{"formula": "Cu₁₁CoIn₄S₁₆", "sg": "P-4m2", "xc": "r2SCAN+rVV10", "resistivity times mean free path [10⁻¹⁶ Ω m²]": 21.5, "resistivity times mean free path, along the best axis [10⁻¹⁶ Ω m²]": 20.9, "resistivity times mean free path, along the worst axis [10⁻¹⁶ Ω m²]": 21.9, "spin polarisation of the current, negative for the minority spin [%]": 33}
{"formula": "Mg₃Cd₅SbN", "sg": "P4mm", "xc": "DFT (r2SCAN)", "resistivity times mean free path [10⁻¹⁶ Ω m²]": 25.9, "resistivity times mean free path, along the best axis [10⁻¹⁶ Ω m²]": 17.3, "spin polarisation of the current, negative for the minority spin [%]": 0.00}
{"formula": "Li₁₇Mg₅Pd₇Ge₇Te₄", "sg": "R3m", "xc": "r2SCAN+rVV10", "resistivity times mean free path [10⁻¹⁶ Ω m²]": 25.6, "resistivity times mean free path, along the best axis [10⁻¹⁶ Ω m²]": 17.1, "spin polarisation of the current, negative for the minority spin [%]": 0.00}
{"formula": "NbO2", "sg": "P21/c", "xc": "DFT (r2SCAN)", "resistivity times mean free path [10⁻¹⁶ Ω m²]": 21.8, "resistivity times mean free path, along the best axis [10⁻¹⁶ Ω m²]": 17.4, "resistivity times mean free path, along the worst axis [10⁻¹⁶ Ω m²]": 32.8, "spin polarisation of the current, negative for the minority spin [%]": 0.00}
{"formula": "Pr₂₃Os₇Cd₄", "sg": "P6₃mc", "xc": "DFT (r2SCAN)", "resistivity times mean free path [10⁻¹⁶ Ω m²]": 71.6, "resistivity times mean free path, along the best axis [10⁻¹⁶ Ω m²]": 67.7, "resistivity times mean free path, along the worst axis [10⁻¹⁶ Ω m²]": 80.8, "spin polarisation of the current, negative for the minority spin [%]": 0.00}
{"formula": "FeB-type HfSi", "xc": "DFT (r2SCAN)", "resistivity times mean free path [10⁻¹⁶ Ω m²]": 32.2, "resistivity times mean free path, along the best axis [10⁻¹⁶ Ω m²]": 29.3, "resistivity times mean free path, along the worst axis [10⁻¹⁶ Ω m²]": 35.2, "spin polarisation of the current, negative for the minority spin [%]": 0.00}
{"formula": "Ti₈O₅N₃F₈", "sg": "P4/mmm", "xc": "DFT (r2SCAN)", "resistivity times mean free path [10⁻¹⁶ Ω m²]": 20.1, "resistivity times mean free path, along the best axis [10⁻¹⁶ Ω m²]": 17.1, "resistivity times mean free path, along the worst axis [10⁻¹⁶ Ω m²]": 30.6, "spin polarisation of the current, negative for the minority spin [%]": 0.00}
{"formula": "MnAg₃", "sg": "Pm-3m", "xc": "DFT (r2SCAN)", "resistivity times mean free path [10⁻¹⁶ Ω m²]": 10.3, "resistivity times mean free path, along the best axis [10⁻¹⁶ Ω m²]": 10.3, "resistivity times mean free path, along the worst axis [10⁻¹⁶ Ω m²]": 10.3, "spin polarisation of the current, negative for the minority spin [%]": 0.00}
{"formula": "Sr₂Mg₂Ge₃", "sg": "Cmcm", "xc": "DFT (r2SCAN)", "resistivity times mean free path [10⁻¹⁶ Ω m²]": 68.3, "resistivity times mean free path, along the best axis [10⁻¹⁶ Ω m²]": 40.6, "resistivity times mean free path, along the worst axis [10⁻¹⁶ Ω m²]": 127.5, "spin polarisation of the current, negative for the minority spin [%]": 0.00}
{"formula": "Nd₇ThB₄₈", "sg": "Pm-3m", "xc": "DFT (r2SCAN)", "resistivity times mean free path [10⁻¹⁶ Ω m²]": 17.9, "resistivity times mean free path, along the best axis [10⁻¹⁶ Ω m²]": 17.9, "resistivity times mean free path, along the worst axis [10⁻¹⁶ Ω m²]": 17.9, "spin polarisation of the current, negative for the minority spin [%]": 0.00}
{"formula": "Sr₃Ti₃O₈", "sg": "Pmmm", "xc": "DFT (r2SCAN)", "resistivity times mean free path [10⁻¹⁶ Ω m²]": 32.3, "resistivity times mean free path, along the best axis [10⁻¹⁶ Ω m²]": 19.1, "resistivity times mean free path, along the worst axis [10⁻¹⁶ Ω m²]": 74.7, "spin polarisation of the current, negative for the minority spin [%]": 26}
{"formula": "LiY₂O₃", "sg": "Immm", "xc": "DFT (r2SCAN)", "resistivity times mean free path [10⁻¹⁶ Ω m²]": 22.2, "resistivity times mean free path, along the best axis [10⁻¹⁶ Ω m²]": 14.1, "resistivity times mean free path, along the worst axis [10⁻¹⁶ Ω m²]": 646.8, "spin polarisation of the current, negative for the minority spin [%]": 0.00}
{"formula": "Na₆CaLaTe₂", "sg": "P4/nmm", "xc": "DFT (r2SCAN)", "resistivity times mean free path [10⁻¹⁶ Ω m²]": 36.6, "resistivity times mean free path, along the best axis [10⁻¹⁶ Ω m²]": 26.8, "resistivity times mean free path, along the worst axis [10⁻¹⁶ Ω m²]": 135.9, "spin polarisation of the current, negative for the minority spin [%]": 0.00}
{"formula": "La2AlBr3", "sg": "P-3m1", "xc": "DFT (r2SCAN)", "resistivity times mean free path [10⁻¹⁶ Ω m²]": 37.7, "resistivity times mean free path, along the best axis [10⁻¹⁶ Ω m²]": 25.2, "spin polarisation of the current, negative for the minority spin [%]": 14}
{"formula": "LiY₂Mg₂AlB₁₂", "sg": "Pnma", "xc": "DFT (r2SCAN)", "resistivity times mean free path [10⁻¹⁶ Ω m²]": 32.0, "resistivity times mean free path, along the best axis [10⁻¹⁶ Ω m²]": 13.4, "resistivity times mean free path, along the worst axis [10⁻¹⁶ Ω m²]": 119.1, "spin polarisation of the current, negative for the minority spin [%]": 0.00}
{"formula": "PtNbO2", "sg": "P-6m2", "xc": "DFT (r2SCAN)", "resistivity times mean free path [10⁻¹⁶ Ω m²]": 25.4, "resistivity times mean free path, along the best axis [10⁻¹⁶ Ω m²]": 17.0, "spin polarisation of the current, negative for the minority spin [%]": 0.00}
{"formula": "RbK₄Ba", "sg": "P-3m1", "xc": "DFT (r2SCAN)", "resistivity times mean free path [10⁻¹⁶ Ω m²]": 27.0, "resistivity times mean free path, along the best axis [10⁻¹⁶ Ω m²]": 25.4, "resistivity times mean free path, along the worst axis [10⁻¹⁶ Ω m²]": 31.0, "spin polarisation of the current, negative for the minority spin [%]": 0.00}
{"formula": "Sc₈Hf₃TaN₁₂", "sg": "C2/m", "xc": "DFT (r2SCAN)", "resistivity times mean free path [10⁻¹⁶ Ω m²]": 12.7, "resistivity times mean free path, along the best axis [10⁻¹⁶ Ω m²]": 12.0, "resistivity times mean free path, along the worst axis [10⁻¹⁶ Ω m²]": 13.8, "spin polarisation of the current, negative for the minority spin [%]": 0.00}
{"formula": "Na7Cr4O8", "sg": "P-3m1", "xc": "DFT (r2SCAN)", "resistivity times mean free path [10⁻¹⁶ Ω m²]": 45.2, "resistivity times mean free path, along the best axis [10⁻¹⁶ Ω m²]": 30.2, "spin polarisation of the current, negative for the minority spin [%]": 0.00}
{"formula": "Sc12Ti5N18", "sg": "P-1", "xc": "DFT (r2SCAN)", "resistivity times mean free path [10⁻¹⁶ Ω m²]": 30.7, "resistivity times mean free path, along the best axis [10⁻¹⁶ Ω m²]": 27.1, "resistivity times mean free path, along the worst axis [10⁻¹⁶ Ω m²]": 37.5, "spin polarisation of the current, negative for the minority spin [%]": 0.00}
{"formula": "VO2", "sg": "P-3m1", "xc": "DFT (r2SCAN)", "resistivity times mean free path [10⁻¹⁶ Ω m²]": 27.3, "resistivity times mean free path, along the best axis [10⁻¹⁶ Ω m²]": 18.7, "resistivity times mean free path, along the worst axis [10⁻¹⁶ Ω m²]": 373.5, "spin polarisation of the current, negative for the minority spin [%]": 100}
{"formula": "Hf₂ReB₂", "sg": "P4/mbm", "xc": "DFT (PBEsol)", "resistivity times mean free path [10⁻¹⁶ Ω m²]": 19.3, "resistivity times mean free path, along the best axis [10⁻¹⁶ Ω m²]": 10.6, "resistivity times mean free path, along the worst axis [10⁻¹⁶ Ω m²]": 32.7, "spin polarisation of the current, negative for the minority spin [%]": 0.00}
{"formula": "CsSr₂LaNi₈P₈", "sg": "P4/nmm", "xc": "DFT (PBEsol)", "resistivity times mean free path [10⁻¹⁶ Ω m²]": 13.9, "resistivity times mean free path, along the best axis [10⁻¹⁶ Ω m²]": 9.3, "resistivity times mean free path, along the worst axis [10⁻¹⁶ Ω m²]": 803.6, "spin polarisation of the current, negative for the minority spin [%]": 0.00, "ratio of the middle to the lowest plasma frequency": 9.5}